Calculated properties

r2SCAN gives Sc-site Y (Y_Sc) in hexagonal ScAl2 (P6_3/mmc, No. 194) (1-in-12 replacement) a lattice constant a of 5.348 Å, a lattice constant c of 8.798 Å, a mean distance from the doped site to its 16 nearest neighbours of 3.200 Å and a change in volume per atom of 1.085 %.

optB86b-vdW gives tetragonal Re2WNi12 (I4/m, No. 87) a density of states within about 0.4 eV of the Fermi level of 0.935 states/eV per atom.

HSE06 predicts that trigonal ordered Mg0.5Zn0.5S (P3m1, No. 156) has a calculated band gap of 3.72 eV.

HSE06 predicts that orthorhombic ZnTeO3 (Pnma, No. 62) has a formation energy of -1.13 eV per atom. Experiment gives ZnTeO3 (amorphous) a formation enthalpy of -689.6 kJ/mol.

MACE-MPA-0 (machine-learned potential) gives trigonal Mo2Cr(0001) surface (P-3m1, No. 164) (thickness t = 5.3 Å) a surface energy of 3.03 J/m².

PBEsol gives the (110) surface of USb (Pm-3m) (10.4 Å film) a surface energy of 0.96 J/m².

r2SCAN predicts that Cd-site Ga (Ga_Cd) in tetragonal ordered Mg0.5Cd0.5SiP2 (I-4, No. 82) (1-in-4 replacement) has a lattice constant a of 5.691 Å, a lattice constant c of 10.24 Å, a mean distance from the doped site to its 4 nearest neighbours of 2.441 Å and a change in volume per atom of -1.241 %.

HSE06 predicts that InAl2P3 (Cc) has a volume of 22.0 Å³ per atom.

HSE06 predicts that neutral Li at an interstitial site (Li_i) in rhombohedral ordered PbS0.375Se0.125Te0.5 (R-3m, No. 166) (cell size N_atoms = 32) has a calculated widest gap near the Fermi level of 0.829 eV and a calculated gap between filled and empty levels of 0.000 eV.

HSE12s gives the (10-10) surface of CoPtCu4 (P-3m1) (4.5 Å film) a density of states within about 0.2 eV of the Fermi level of 0.308 states/eV per atom, a spin polarisation near the Fermi level of 2.67 % and a largest spin moment on one atom of 2.040 μB.

PBEsol predicts that neutral antisite Ir on the Zn sublattice (Ir_Zn) in cubic Ir7Zn (Fm-3m, No. 225) (cell size N_atoms = 32) (remark: doubtful) has a density of states within about 0.4 eV of the Fermi level of 0.854 states/eV per atom.

PBEsol predicts that Ge substituting for V in ScVO4 (C2/c) (1 in 4) (remark: doubtful: the moment doesn't fit the electron count, so bands are partly filled on this k-mesh) has a net spin moment of the cell of 0.852 μB and a largest spin moment on one atom of 0.094 μB.

vdW-DF3-opt1 gives orthorhombic TaNb5Mo6(001) surface (Immm, No. 71) (thickness t = 20.3 Å) a work function of 4.66 eV.

HSE06 gives monoclinic LaSeS (Cm, No. 8) a formation energy of -1.97 eV per atom.

AM05 gives orthorhombic Hf3Se(010) surface (Cmcm, No. 63) (thickness t = 10.2 Å) a density of states within about 0.2 eV of the Fermi level of 1.037 states/eV per atom.

PBEsol predicts that a neutral Ga vacancy (next to 7 Rh and 1 Ru) in RuRh2Ga3 (P-3m1) (36-atom cell, from the pure elements) has a formation energy of 2.39 eV.